Simulation summary

Within one-shot HSE06 on r2SCAN+rVV10 orbitals and geometries, a freestanding (100)-oriented tetragonal Hf0.5Zr0.5O2 (P42/nmc) thin film with a thickness of 8 cation layers (top and bottom each with 1 replacement(s) of one O by 2 Cl per 37 Å² cell, alternating atomic layers of Hf and Zr, (hkl) in the 3.6 × 3.6 × 5.2 Å setting) (remark: this method missed its lab check; the k-mesh can miss a band edge) is found to have an ionization energy from the bulk VBM averaged over both surfaces of 9.71 eV.